HfTiCr4 (F-43m), 1 + 1 superlattice | MS-B86bl | DOS within ~0.4 eV of E_F: 0.685 states/eV per atom
K2AgF5 (P4/mmm) | optPBE-vdW | DOS within ~0.4 eV of E_F: 0.430 states/eV per atom
TaSeS (R3m), m/n superlattice, m = 2, n = 2 | r2SCAN+D3(BJ) | DOS within ~0.4 eV of E_F: 0.477 states/eV per atom
Pt2AgGa (P4/mmm) | v2-sregTM | DOS within ~0.4 eV of E_F: 0.248 states/eV per atom
ZrNbC (P-3m1), 2 + 2 superlattice | DFT (PBEsol) | DOS within ~0.4 eV of E_F: 0.762 states/eV per atom
Cr3Si-type Ti3Pt | optB86b-vdW | DOS within ~0.4 eV of E_F: 1.267 states/eV per atom
GePoS (P21/m) | HSE06 hybrid DFT | DOS within ~0.4 eV of E_F: 0.394 states/eV per atom
L12 TiIr3 | DFT (PBEsol) | DOS within ~0.4 eV of E_F: 0.705 states/eV per atom